Simulation summary

## gas-phase ligand-exchange reaction Ta(CH₃)₃Cl₂ + Zn(C₂H₅)₂ → Ta(C₂H₅)(CH₃)₂Cl₂ + Zn(C₂H₅)(CH₃)
ωB97X-D3(BJ) results
Ta-C distance (new bond, first product): 2.14 angstrom
BO_Mayer(Ta–C) of the new bond in product 1: 1.05
partial atomic charge (Hirshfeld) on Ta in product 1: 0.66 e
interatomic distance R(Zn-C) of the newly created bond in the second product: 1.94 angstrom
Mayer bond order of the new Zn-C bond in the second product: 1.01
Hirshfeld charge at the Zn center of the second product: 0.48 e

## intermediate complex in the ligand exchange Ta(CH₃)₃Cl₂ + Zn(C₂H₅)₂ → Ta(C₂H₅)(CH₃)₂Cl₂ + Zn(C₂H₅)(CH₃) in the gas phase, spin singlet, new bonds made and old ones not yet broken, off-path
ωB97X-D3(BJ) results
Ta-C bond length (bond that breaks during the reaction): 2.32 angstrom
Ta-C MBO (bond broken on reaction): 0.76
Zn-C bond length (bond that breaks during the reaction): 2.42 angstrom
Zn-C MBO (bond broken on reaction): 0.19
r_Ta–C (bond formed during the reaction): 2.21 angstrom
Mayer bond order of the Ta–C bond formed in the reaction: 0.90

## reactant complex of the gas-phase protolysis TaH3Cp2 + HCOOH → TaH3(HCOO)Cp + CpH, spin-zero state
ωB97X-D3(BJ) results
Ta-C bond length (bond that breaks during the reaction): 2.38 angstrom
Ta-C MBO (bond broken on reaction): 2.05
H-O bond length (bond that breaks during the reaction): 1.00 angstrom
H-O MBO (bond broken on reaction): 0.86
r_Ta–O (bond formed during the reaction): 3.98 angstrom
Mayer bond order of the Ta–O bond formed in the reaction: 0.02

## gas-phase ligand-exchange reaction Ta(CH₃)₃Cl₂ + GeH₄ → TaH(CH₃)₂Cl₂ + GeH₃CH₃
ωB97X-D3(BJ) results
first reactant's reacting Ta–C bond length: 2.14 angstrom
Mayer bond order of the reacting Ta-C bond in the first reactant: 1.10
first reactant's Hirshfeld charge on tantalum: 0.68 e
length of the reacting Ge–H bond in the second reactant: 1.53 angstrom
Ge-H Mayer BO (reacting bond, reactant 2): 0.96
q(Ge) (Hirshfeld, second reactant): 0.24 e